{"compound": "non-crystalline In–Ga–Zn oxide with [In]:[Ga]:[Zn] = 4:2:3", "system": "mean spectrum of 8 random O atoms, pristine, quenched model 1, 1 eV broadening, energies calibrated against the measured ZnO peak", "method": "LAK with a full core hole on r²SCAN geometries", "remark": "such values missed their lab check; a learned potential made the glass", "O K-edge absorption onset at a cross section of 0.25 Mb [eV]": 531.65, "O K-edge XAS centroid (528–548 eV) [eV]": 538.54, "energy of the 1st of 2 peaks in the oxygen K-edge X-ray absorption spectrum [eV]": 533.6, "position of the 2nd of 2 oxygen K-edge absorption peaks [eV]": 538.4}
{"compound": "amorphous-phase InGaZnO4", "system": "O atom (neighbours Ga at 1.91 Å (which has 5 O), Zn at 2.01 Å (4 O), In at 2.17 Å (5 O), In at 2.21 Å (5 O); 2.6 Å from the defect) at an O vacancy (charge +2; the missing O was bonded to 2 In, 1 Ga and 1 Zn; nearest metals In at 2.3 Å, Zn at 2.4 Å, In at 2.5 Å, Ga at 2.8 Å and Zn at 3.3 Å), broadened by 1 eV, energy scale aligned to the experimental peak of ZnO", "method": "LAK with a full core hole on r²SCAN geometries", "remark": "such values missed their lab check; a learned potential made the glass", "O K-edge absorption onset at a cross section of 0.25 Mb [eV]": 532.30, "O K-edge XAS centroid (528–548 eV) [eV]": 538.39, "energy of the 1st of 2 peaks in the oxygen K-edge X-ray absorption spectrum [eV]": 535.3, "position of the 2nd of 2 oxygen K-edge absorption peaks [eV]": 539.0}
{"compound": "amorphous In-Ga-Zn oxide (In:Ga:Zn = 5:1:3)", "system": "O atom (neighbours Ga at 1.85 Å (which has 4 O), Zn at 1.97 Å (4 O), In at 2.24 Å (6 O), Zn at 2.47 Å (4 O)), defect-free, quenched sample 2, 1 eV broadening, energy scale calibrated to ZnO's measured peak", "method": "r²SCAN with half a core hole", "remark": "such values missed their lab check; a learned potential made the glass", "O K-edge absorption onset at a cross section of 0.25 Mb [eV]": 531.92, "O K-edge XAS centroid (528–548 eV) [eV]": 538.40, "energy of the 1st of 2 peaks in the oxygen K-edge X-ray absorption spectrum [eV]": 534.5, "position of the 2nd of 2 oxygen K-edge absorption peaks [eV]": 537.1}
{"compound": "non-crystalline In–Ga–Zn oxide with [In]:[Ga]:[Zn] = 5:1:6", "system": "O atom (neighbours In at 2.13 Å (which has 6 O), In at 2.17 Å (5 O), In at 2.18 Å (5 O), In at 2.23 Å (6 O)), pristine, quenched model 1, 1 eV broadening, energies calibrated against the measured ZnO peak", "method": "r²SCAN with half a core hole", "remark": "such values missed their lab check; a learned potential made the glass", "O K-edge absorption onset at a cross section of 0.25 Mb [eV]": 531.58, "O K-edge XAS centroid (528–548 eV) [eV]": 538.34, "energy of the 1st of 2 peaks in the oxygen K-edge X-ray absorption spectrum [eV]": 534.1, "position of the 2nd of 2 oxygen K-edge absorption peaks [eV]": 538.7}
{"compound": "non-crystalline In–Ga–Zn oxide with [In]:[Ga]:[Zn] = 10:1:1", "system": "O atom (neighbours In at 2.06 Å (which has 4 O), In at 2.20 Å (6 O), In at 2.20 Å (6 O), In at 2.42 Å (5 O); 2.83 Å from the defect) at an O vacancy (charge 0; the missing O was bonded to 2 In and 1 Ga; nearest metals Ga at 1.8 Å, In at 2.1 Å, In at 2.6 Å, In at 3.1 Å and In at 3.2 Å), broadened by 1 eV, energy scale aligned to the experimental peak of ZnO", "method": "LAK with a full core hole on r²SCAN geometries", "remark": "such values missed their lab check; a learned potential made the glass; it may ionize in a larger cell", "O K-edge absorption onset at a cross section of 0.25 Mb [eV]": 531.24, "O K-edge XAS centroid (528–548 eV) [eV]": 538.15, "energy of the 1st of 3 peaks in the oxygen K-edge X-ray absorption spectrum [eV]": 533.5, "position of the 2nd of 3 oxygen K-edge absorption peaks [eV]": 539.1, "photon energy at the 3rd of 3 O K-edge absorption maxima [eV]": 541.8}
{"compound": "non-crystalline In–Ga–Zn oxide with [In]:[Ga]:[Zn] = 1:3:2", "system": "O atom (neighbours Zn at 1.95 Å (which has 4 O), Zn at 2.04 Å (4 O), In at 2.10 Å (5 O), In at 2.14 Å (6 O)), pristine, quenched model 2, 1 eV broadening, energies calibrated against the measured ZnO peak", "method": "r²SCAN with a full core hole", "remark": "such values missed their lab check; a learned potential made the glass", "O K-edge absorption onset at a cross section of 0.25 Mb [eV]": 531.94, "O K-edge XAS centroid (528–548 eV) [eV]": 538.81, "energy of the 1st of 4 peaks in the oxygen K-edge X-ray absorption spectrum [eV]": 533.6, "position of the 2nd of 4 oxygen K-edge absorption peaks [eV]": 536.8, "photon energy at the 3rd of 4 O K-edge absorption maxima [eV]": 541.5, "photon energy of the 4th of 4 absorption maxima at the oxygen K edge [eV]": 544.6}
{"compound": "amorphous In-Zn-O with In:Zn = 1:1", "system": "O atom (neighbours Zn at 1.93 Å (which has 5 O), In at 2.12 Å (6 O), In at 2.15 Å (6 O), In at 2.27 Å (6 O)), pristine, quenched model 3, 1 eV broadening, energies calibrated against the measured ZnO peak", "method": "LAK with a full core hole on r²SCAN geometries", "remark": "such values missed their lab check; a learned potential made the glass", "O K-edge absorption onset at a cross section of 0.25 Mb [eV]": 531.98, "O K-edge XAS centroid (528–548 eV) [eV]": 538.46, "energy of the 1st of 3 peaks in the oxygen K-edge X-ray absorption spectrum [eV]": 533.6, "position of the 2nd of 3 oxygen K-edge absorption peaks [eV]": 537.6, "photon energy at the 3rd of 3 O K-edge absorption maxima [eV]": 541.4}
{"compound": "amorphous In-Ga-O with In:Ga = 3:1", "system": "O atom (neighbours Ga at 1.89 Å (which has 4 O), In at 2.29 Å (5 O), In at 2.34 Å (5 O), In at 2.36 Å (6 O)), pristine, quenched model 2, 1 eV broadening, energies calibrated against the measured ZnO peak", "method": "r²SCAN with a full core hole", "remark": "such values missed their lab check; a learned potential made the glass", "O K-edge absorption onset at a cross section of 0.25 Mb [eV]": 531.77, "O K-edge XAS centroid (528–548 eV) [eV]": 538.05, "energy of the 1st of 2 peaks in the oxygen K-edge X-ray absorption spectrum [eV]": 533.4, "position of the 2nd of 2 oxygen K-edge absorption peaks [eV]": 537.4}
{"compound": "amorphous In-Ga-Zn oxide (In:Ga:Zn = 3:1:1)", "system": "O atom (neighbours Ga at 1.99 Å (which has 5 O), In at 2.11 Å (6 O), In at 2.15 Å (6 O), In at 2.24 Å (6 O)), defect-free, quenched sample 4, 1 eV broadening, energy scale calibrated to ZnO's measured peak", "method": "LAK with a full core hole on r²SCAN geometries", "remark": "such values missed their lab check; a learned potential made the glass", "O K-edge absorption onset at a cross section of 0.25 Mb [eV]": 532.46, "O K-edge XAS centroid (528–548 eV) [eV]": 538.46, "energy of the 1st of 2 peaks in the oxygen K-edge X-ray absorption spectrum [eV]": 534.5, "position of the 2nd of 2 oxygen K-edge absorption peaks [eV]": 538.7}
{"compound": "amorphous-phase Ga2O3", "system": "mean spectrum of 8 random O atoms, pristine, quenched model 4, 1 eV broadening, energies calibrated against the measured ZnO peak", "method": "r²SCAN with half a core hole", "remark": "such values missed their lab check; a learned potential made the glass", "O K-edge absorption onset at a cross section of 0.25 Mb [eV]": 532.83, "O K-edge XAS centroid (528–548 eV) [eV]": 539.39, "energy of the 1st of 2 peaks in the oxygen K-edge X-ray absorption spectrum [eV]": 534.8, "position of the 2nd of 2 oxygen K-edge absorption peaks [eV]": 541.0}
{"compound": "amorphous In-Zn-O with In:Zn = 1:3", "system": "O atom (neighbours Zn at 1.95 Å (which has 4 O), Zn at 2.01 Å (4 O), Zn at 2.01 Å (3 O), In at 2.08 Å (5 O); 2.77 Å from the defect) at an O vacancy (charge 0; the missing O was bonded to 1 In and 3 Zn; nearest metals Zn at 1.6 Å, Zn at 1.8 Å, In at 1.9 Å, Zn at 3.1 Å and Zn at 3.2 Å), broadened by 1 eV, energy scale aligned to the experimental peak of ZnO", "method": "r²SCAN with half a core hole", "remark": "such values missed their lab check; a learned potential made the glass; it may ionize in a larger cell", "O K-edge absorption onset at a cross section of 0.25 Mb [eV]": 531.31, "O K-edge XAS centroid (528–548 eV) [eV]": 538.98, "energy of the 1st of 3 peaks in the oxygen K-edge X-ray absorption spectrum [eV]": 533.6, "position of the 2nd of 3 oxygen K-edge absorption peaks [eV]": 538.6, "photon energy at the 3rd of 3 O K-edge absorption maxima [eV]": 546.9}
{"compound": "non-crystalline In–Ga–Zn oxide with [In]:[Ga]:[Zn] = 3:1:2", "system": "O atom (of those within 4 Å) whose 1s level changes most at an O vacancy (charge +2)", "method": "LAK with a full core hole on r²SCAN geometries", "remark": "such values missed their lab check; a learned potential made the glass; some sites include a lasting rearrangement of the glass", "onset energy E_onset of the O K absorption edge at 0.25 Mb (average of 16 site values, 1 eV broadening, calibrated against the measured ZnO peak) [eV]": 531.58, "lower end of the range of oxygen K-edge onsets across 16 sites (defined at 0.25 Mb, 1 eV spectral broadening, energy axis calibrated with the measured ZnO peak) [eV]": 530.40, "oxygen K-edge X-ray absorption threshold, highest of 16 sites, taken where the cross section reaches 0.25 Mb with 1 eV broadening and calibration against the measured peak of ZnO [eV]": 532.56, "1σ spread in the O K-edge onset energy across 16 sites [eV]": 0.57, "site-averaged O K-edge XANES centroid (16 sites, range 528–548 eV, broadening 1 eV, aligned to the experimental ZnO peak) [eV]": 538.38, "O K-edge absorption centroid (528–548 eV, 1 eV broadening, calibrated to the measured ZnO peak, minimum over 16 sites) [eV]": 537.77}
{"compound": "amorphous In-Ga-Zn oxide (In:Ga:Zn = 2:1:1)", "system": "O atom (neighbours In at 2.11 Å (which has 5 O), In at 2.12 Å (6 O), In at 2.21 Å (5 O), In at 2.32 Å (6 O)), defect-free, quenched sample 4, 1 eV broadening, energy scale calibrated to ZnO's measured peak", "method": "r²SCAN with a full core hole", "remark": "such values missed their lab check; a learned potential made the glass", "O K-edge absorption onset at a cross section of 0.25 Mb [eV]": 531.55, "O K-edge XAS centroid (528–548 eV) [eV]": 538.14, "energy of the 1st of 3 peaks in the oxygen K-edge X-ray absorption spectrum [eV]": 533.1, "position of the 2nd of 3 oxygen K-edge absorption peaks [eV]": 536.2, "photon energy at the 3rd of 3 O K-edge absorption maxima [eV]": 540.1}
{"compound": "non-crystalline In–Ga–Zn oxide with [In]:[Ga]:[Zn] = 4:1:1", "system": "O atom (neighbours Ga at 1.88 Å (which has 4 O), In at 2.22 Å (6 O), Zn at 2.28 Å (5 O), In at 2.35 Å (6 O)), pristine, quenched model 3, 1 eV broadening, energies calibrated against the measured ZnO peak", "method": "r²SCAN with a full core hole", "remark": "such values missed their lab check; a learned potential made the glass", "O K-edge absorption onset at a cross section of 0.25 Mb [eV]": 531.77, "O K-edge XAS centroid (528–548 eV) [eV]": 537.84, "energy of the 1st of 3 peaks in the oxygen K-edge X-ray absorption spectrum [eV]": 533.9, "position of the 2nd of 3 oxygen K-edge absorption peaks [eV]": 537.0, "photon energy at the 3rd of 3 O K-edge absorption maxima [eV]": 542.3}